First-principles data

[PBEsol] FeAg2GeSe4 (Pmn2_1), neutral Se vacancy (site 3 of 3), 32-site supercell: theoretical electronic gap between occupied and empty levels = 0.000 eV
[WC] ordered Si0.5Sn0.5 (P-3m1): theoretical electronic gap between occupied and empty levels = 0.142 eV
[SCAN] Fe4YP10Se2 (P1), far configuration: theoretical electronic gap between occupied and empty levels = 0.000 eV
[PBEsol+U] wolframite-type magnesium tungstate (P2/c), W-site Co, Co doping level: 25%: theoretical electronic gap between occupied and empty levels = 0.311 eV
[r²SCAN+D3(BJ)-ATM+SOC] ordered In0.75Ga0.25As0.5Sb0.5 (Pmm2), Sb-site Bi, sublattice concentration 1/8: theoretical electronic gap between occupied and empty levels = 0.041 eV
[rVV10] ordered InSbS1.5Te1.5 (R3m): theoretical electronic gap between occupied and empty levels = 0.115 eV
[HSE06] ilmenite-type cadmium metastannate, Cd-site Cu, sublattice concentration 1/8: theoretical electronic gap between occupied and empty levels = 2.559 eV, net spin magnetic moment per cell = 1 μB, largest on-site spin moment = 0.814 μB
[WC] SC16 GaAs (Pa-3), Fe substituting for Ga, 1 in 16 (remark: doubtful: the moment doesn't fit the electron count, so bands are partly filled on this k-mesh): theoretical electronic gap between occupied and empty levels = 0.000 eV
[HSE06] In3NP2 (Cm), N-site C (site 2 of 2), sublattice concentration 1/6: theoretical electronic gap between occupied and empty levels = 0.000 eV
[HSE06] copper metasilicate (Pmma) (remark: not the ground state): theoretical electronic gap between occupied and empty levels = 3.732 eV, largest on-site spin moment = 0.755 μB
[TPSS] Ti3Al (P63/mmc), Pb substituting for Ti, 16.7% Pb: theoretical electronic gap between occupied and empty levels = 0.000 eV
[HSE06] GaIn4B2As7 (Imm2), neutral B vacancy, 28-site supercell: theoretical electronic gap between occupied and empty levels = 0.000 eV
[PBEsol] zinc-blende HgSe (F-43m), Si substituting for Hg, 1 in 16: theoretical electronic gap between occupied and empty levels = 0.000 eV
[HISS] Ge7S2SeTe4 (Cm), neutral S vacancy (site 1 of 2), 42-site supercell: theoretical electronic gap between occupied and empty levels = 0.171 eV
[r²SCAN+D3(BJ)] Cu2ZnSnSe4 (I-42m): theoretical electronic gap between occupied and empty levels = 0.000 eV
[LDA] K2FeO6I (Fm-3m), neutral Fe vacancy, 40-atom cell (remark: not the ground state; doubtful: the moment doesn't fit the electron count, so bands are partly filled on this k-mesh): theoretical electronic gap between occupied and empty levels = 0.000 eV
[PBEsol] magnesium vanadium oxide MgVO2 (C2/m), Mg-site Y, sublattice concentration 1/8: theoretical electronic gap between occupied and empty levels = 0.000 eV
[sX-LDA] 3R-copper aluminum oxide, Cu-site P, sublattice concentration 1/13: theoretical electronic gap between occupied and empty levels = 1.610 eV, net spin magnetic moment per cell = 2 μB, largest on-site spin moment = 0.566 μB
[r²SCAN50] aluminum vanadium oxide Al2V2O7 (C2/c), neutral vanadium vacancy, 44-site supercell: theoretical electronic gap between occupied and empty levels = 5.181 eV, net spin magnetic moment per cell = 3 μB, largest on-site spin moment = 0.823 μB
[HSE06] stannite HgCu2SiTe4 (I-42m), Cu-site Sn, sublattice concentration 1/8: theoretical electronic gap between occupied and empty levels = 0.000 eV
[PBEsol] Ba3Mg2Cu2Sb4 (P-3m1), Sn substituting for Sb (4-fold site), 1 in 16 (remark: doubtful: the moment doesn't fit the electron count, so bands are partly filled on this k-mesh): theoretical electronic gap between occupied and empty levels = 0.000 eV
[HSEsol] BiSb2GaSe6, neutral Sb vacancy (5-fold site) in a sheet, 20-site supercell: theoretical electronic gap between occupied and empty levels = 0.784 eV, net spin magnetic moment per cell = 1 μB, largest on-site spin moment = 0.311 μB
[HSE06] titanium aluminum nitride Ti4AlN3 (P6_3/mmc), Al-site As, As doping level: 25%: theoretical electronic gap between occupied and empty levels = 0.000 eV
[LDA] rocksaline MoMgN2, Mo-site Te, sublattice concentration 1/8: theoretical electronic gap between occupied and empty levels = 0.000 eV